Simulation summary

cubic BiIrTi (space group F-43m, #216) (P = 2 GPa) was studied in DFT-HSE06 (remark: without LO-TO splitting), where its highest-frequency Γ mode without LO–TO splitting equals 215 1/cm.
TiV2CN2 (space group P-3m1) was studied in HSEsol (remark: without LO-TO splitting), where its highest-frequency Γ mode without LO–TO splitting equals 713 1/cm.
Within DFT-r2SCAN, MgCu4P2 (space group P42/mnm) (remark: without LO-TO splitting) is found to have a highest-frequency Γ mode without LO–TO splitting of 368 1/cm.
cubic Ir3Nb (space group Pm-3m, #221) ((001) biaxial strain, ε = +2.25%) was studied in DFT-HSE06 (remark: without LO-TO splitting), where its highest-frequency Γ mode without LO–TO splitting equals 177 1/cm.
tetragonal Y2NBi (space group P4/nmm, #129) was studied in PET-MAD-S 1.6 (machine-learned potential) (remark: without LO-TO splitting), where its highest-frequency Γ mode without LO–TO splitting equals 501 1/cm.
tetragonal InPd2Au (space group P4/mmm, #123) was studied in DFT-PBEsol (remark: without LO-TO splitting), where its highest-frequency Γ mode without LO–TO splitting equals 187 1/cm.
Nb3Ge5As (space group C2) was studied in PET-MAD-S 1.6 (machine-learned potential) (remark: without LO-TO splitting), where its highest-frequency Γ mode without LO–TO splitting equals 249 1/cm.
trigonal Ge11C (space group P3m1, #156) was studied in MACE-MPA-0 (machine-learned potential) (remark: without LO-TO splitting), where its highest-frequency Γ mode without LO–TO splitting equals 466 1/cm.